DFT results

ZrAs2S6 (space group P42/m) / PBE / incompressibility: 14 GPa
ordered Al0.5In0.5GaO3 (space group R3) / MACE-MPA-0 (machine-learned potential) / incompressibility: 186 GPa
AlGa9In2N12 (space group Cm) / GFN1-xTB (tight binding) / incompressibility: 94 GPa
CdLi (space group P4/mmm) / LDA / incompressibility: 43 GPa
Al2CoNi (space group P4/mmm) / r2SCAN (remark: doubtful) / incompressibility: 174 GPa
Ru2TaV (space group P4/mmm) / PET-MAD-S 1.6 (machine-learned potential) / incompressibility: 201 GPa
ordered GaTe0.75S0.25 (space group Cm) / r2SCAN+D3(BJ) / incompressibility: 26 GPa
Li2GeSe3 (space group Cc) / PET-MAD-S 1.6 (machine-learned potential) / incompressibility: 30 GPa
ordered Bi2P2Te0.5S2.5 (space group P2/m) / SevenNet-l3i5 (machine-learned potential) (remark: doubtful: it relaxed to a cell whose proportions differ from the given one's by over 8%) / incompressibility: 15 GPa
LuSc2N3 (space group P-3m1) / MACE-MPA-0 (machine-learned potential) / incompressibility: 196 GPa
cubic antiperovskite Ca3OSn / MACE-MPA-0 (machine-learned potential) / incompressibility: 61 GPa
ordered SrZr0.25Ti0.75O3 (space group Im-3m) / rigid-ion Morse (force field) / incompressibility: 171 GPa
AlAs6BGa2In2 (space group Cm) / PET-MAD-S 1.6 (machine-learned potential) / incompressibility: 67 GPa
LaO8Si2Ta (space group I-4m2) / MACE-MPA-0+D3(BJ) (machine-learned potential) / incompressibility: 190 GPa
AsGa2In4P2Sb3 (space group P1) / PET-MAD-S 1.6 (machine-learned potential) / incompressibility: 53 GPa
ordered Al0.25Ga0.75As (space group Pm-3m) / PBE / incompressibility: 75 GPa
SnSb2Se2Te2 (space group R3m) / rVV10 / incompressibility: 36 GPa
Ti2VW3N6 (space group Imm2) / MACE-MPA-0 (machine-learned potential) / incompressibility: 361 GPa
In2VPO8 (space group Amm2) / CHGNet 0.3.0 (machine-learned potential) / incompressibility: 65 GPa
Fe3MnNi7Pt5 (space group P2) / PET-OMat-S (machine-learned potential) / incompressibility: 165 GPa
ordered Cd0.25Hg0.25Mg0.125Zn0.375Se (space group Cm) / PET-MAD-S 1.6 (machine-learned potential) / incompressibility: 52 GPa
ordered Mg0.5Zn0.5Se (space group R3m) / PET-OMAD-S (machine-learned potential) / incompressibility: 53 GPa
Ag3Al (space group Pm-3m) / optB88-vdW / incompressibility: 91 GPa
FeRu3 (space group P63/mmc) / PET-OMat-S (machine-learned potential) / incompressibility: 263 GPa